Calculated properties

ZnHg2S2Se (Cmc21) was studied in SOGGA11, where its electron effective mass equals 0.10 m₀. Within HSE, Pb2ZnSn3S6 (C2/m) (remark: doubtful: it includes the strain energy of another functional's geometry) is found to have a ΔHf of -0.44 eV/atom.